DFT results

When a free-standing 2D crystal of S2W is calculated with DFT (PBE), the electron affinity is 3.87 eV.
When a sheet of VOCl (+1% biaxial strain in its plane) is calculated with r2SCAN meta-GGA, the electron affinity is 5.58 eV.
We ran r2SCAN meta-GGA on a sheet of In4SSe5 and found that its electron affinity is 5.77 eV.
We ran DFT (PBEsol) on a free-standing 2D crystal of GeSe (+0.75% uniaxial strain along a shortest lattice vector) and found that its electron affinity is 3.48 eV.
When a free-standing 2D crystal of ordered Sb2Se2.5S0.5 (+1.6% uniaxial strain in its plane, at right angles to a shortest lattice vector, other dimensions held) is calculated with PBE0@PBE, the electron affinity is 4.21 eV.
We ran HSEsol on a free-standing 2D crystal of ordered In0.5Ga0.5S and found that its electron affinity is 4.21 eV.
When a free-standing 2D crystal of Sc2SnTe4 is calculated with DFT (PBE), the electron affinity is 4.51 eV.
When a free-standing 2D crystal of GaIn2Se3 is calculated with DFT (PBEsol), the electron affinity is 4.22 eV.
When a free-standing 2D crystal of CdI2 (+1% biaxial strain in its plane) is calculated with PW91, the electron affinity is 4.03 eV.
When a sheet of SnO (+2.25% uniaxial strain in its plane, at right angles to a shortest lattice vector, other dimensions held) is calculated with DFT (PBE), the electron affinity is 2.42 eV.
When a free-standing 2D crystal of ordered Mo0.25W0.75S0.5Se1.5 (-1% biaxial strain in its plane) is calculated with r2SCAN+rVV10 (remark: doubtful), the electron affinity is 3.91 eV.
We ran HSE06@PBE on a free-standing 2D crystal of BiSbSnTe4 (remark: doubtful) and found that its electron affinity is 4.05 eV.
We ran DFT-LDA on a free-standing 2D crystal of InSe and found that its electron affinity is 4.85 eV.
When a free-standing 2D crystal of Cl5ISn3 is calculated with HSE06@PBE (remark: doubtful), the electron affinity is 3.78 eV.
When a free-standing 2D crystal of PtS4Zr (-2% uniaxial strain in its plane, at right angles to a shortest lattice vector) is calculated with DFT (PBE), the electron affinity is 5.23 eV.
When a sheet of WSe2 is calculated with AM05, the electron affinity is 3.45 eV.
We ran PBEsol+U on a free-standing 2D crystal of CuF2 (+1.2% biaxial strain in its plane) and found that its electron affinity is 5.94 eV.
When a free-standing 2D crystal of Se2Sn (on the lattice of PtSe2) is calculated with DFT (PBEsol), the electron affinity is 5.09 eV.
When a free-standing 2D crystal of Bi2S3 is calculated with revPBE+D3, the electron affinity is 5.14 eV.
We ran r2SCAN+SOC on a free-standing 2D crystal of GaS (+3.6% biaxial strain in its plane) and found that its electron affinity is 4.22 eV.
We ran HSE03 on a sheet of Cr4S3OBr4 (+1% biaxial strain in its plane) (remark: doubtful: the step to a band edge, which was taken from another method's bands, may not hold here) and found that its electron affinity is 5.16 eV.
When a free-standing 2D crystal of MoS2 is calculated with HSE06@PBE, the electron affinity is 3.65 eV.
We ran HSE06@PBE on a free-standing 2D crystal of BiSbSe3 and found that its electron affinity is 4.68 eV.
When a free-standing 2D crystal of HfS2Se2Sn is calculated with HSE06 hybrid DFT (remark: doubtful: the step to a band edge, which was taken from another method's bands, may not hold here), the electron affinity is 6.03 eV.